Calculations on Sr2PaP3 in C2/m with r2SCAN, of the electrons alone, at long wavelengths yield an optical index n of 3.189 and a birefringence of 0.179.
With r2SCAN, of the electrons alone, at long wavelengths, we obtain for Na2BiSbSe4 in P21/c an optical index n of 3.050 and a birefringence of 0.891.
With r2SCAN, of the electrons alone, at long wavelengths, we obtain for the barium lanthanum titanium oxide Ba13La2Ti16O48 in R3m, rhombohedral an optical index n of 2.325 and a birefringence of 0.083.
With HSE06, on the structure from r2SCAN, of the electrons alone, at long wavelengths, we obtain for YMnNbO6 in Cm an optical index n of 2.207 and a birefringence of 0.284.
With r2SCAN, of the electrons alone, at long wavelengths, we obtain for the lanthanum yttrium scandium oxide La6Y5ScO18 in P2_1/c, monoclinic an optical index n of 2.075 and a birefringence of 0.058.
As measured, SiO2 (P42/mnm) has a refractive index of 1.799 (stishovite, at 589 nm, single value) and a size of the birefringence of 0.027 (stishovite, at 589 nm, uniaxial positive). Calculations on stishovite (SiO2) in P42/mnm with HSE06, of the electrons alone, at long wavelengths yield an optical index n of 1.798 and a birefringence of 0.046.
With HSE06, on the structure from r2SCAN+U, of the electrons alone, at long wavelengths, we obtain for LaGdCuTiO6 in P2_1, monoclinic an optical index n of 2.225 and a birefringence of 0.066.
Calculations on Mn3ScO6 in Ia-3 with HSE06, on the structure from r2SCAN, of the electrons alone, at long wavelengths yield an optical index n of 2.235 and a birefringence of 0.000.
Calculations on CaLa2ZnTi2O9 in P21/c with HSE06, of the electrons alone, at long wavelengths yield an optical index n of 2.169 and a birefringence of 0.022.
Calculations on the lithium manganese fluoride Li2MnF4 in P4_122, tetragonal with HSE06, on the structure from r2SCAN+U, of the electrons alone, at long wavelengths yield an optical index n of 1.432 and a birefringence of 0.001.
With HSE06, on the structure from r2SCAN, of the electrons alone, at long wavelengths, we obtain for Na6Cu3ZrTi2O12 in C2/m, monoclinic an optical index n of 1.979 and a birefringence of 0.427.
With r2SCAN, of the electrons alone, at long wavelengths, we obtain for NaSmRhTaO6 in P2_1/m, monoclinic an optical index n of 2.532 and a birefringence of 0.089.